First-principles data

1. AgIn₈ [I4/mmm], pressure: 4 GPa: DFT-r2SCAN ΔV/V -6.757 %